DFT results

[HSE06] SiGe (P-3m1): computed smallest direct gap = 0.694 eV
[HSE06@PBE] rock-salt BaSe (Fm-3m), +2% biaxial strain in the (001) plane: computed smallest direct gap = 2.981 eV [measured: unstrained BaSe (NaCl type, Fm-3m): smallest direct gap 3.66 eV (single crystal, 2 K, direct gap at X point)]
[HSE06@PBE] silver bismuth sulfide (R-3m, #166): computed smallest direct gap = 1.768 eV
[HSE06@PBE] antifluorite sodium oxide, 15 GPa: computed smallest direct gap = 4.440 eV
[PBEsol] Ca2Si (Fm-3m): computed smallest direct gap = 0.468 eV [measured: Ca2Si (Pnma): band gap 0.9 eV (298 K)]
[PBE] YGaN2 (P-4m2, #115), (001) biaxial strain, ε = -1%: computed smallest direct gap = 1.699 eV
[PBEsol] zinc-blende ZnSe (F-43m), at 3 GPa: computed smallest direct gap = 1.408 eV [measured: ZnSe (F-43m) at ambient pressure: band gap 2.7 eV (bulk)]
[PBE+D4] brucite (MgH2O2): computed smallest direct gap = 4.435 eV
[GW (G0W0 from LDA)] gold(I) sulfide (Pn-3m, #224), 4 GPa: computed smallest direct gap = 2.507 eV
[PBEsol] NaCl-type magnesium selenide, 3 GPa: computed smallest direct gap = 2.792 eV [measured: MgSe (zinc blende, F-43m) at ambient pressure: band gap 4.05 eV (300 K)]
[PBEsol+D3(BJ)] AlBPSb (P3m1), at 9 GPa: computed smallest direct gap = 1.371 eV
[PBEsol] Rb3Sb (Fm-3m), on the lattice of K3Sb (remark: doubtful): computed smallest direct gap = 1.240 eV [measured: Rb3Sb (cubic, Li3Bi type, Fm-3m): band gap 1.0 eV (p-type)]